| Compound | Symmetry | Method | G_VRH [GPa] | Young's modulus E in the Hill approximation [GPa] | ν_VRH | Aggregate compressional wave velocity V_P [km/s] | S-wave velocity of the polycrystalline material [km/s] |
|---|---|---|---|---|---|---|---|
| ordered PbZnS0.5Te1.5 | Pm, no. 6 | DFT-LDA | 20.20 | 52.71 | 0.305 | 3.188 | 1.689 |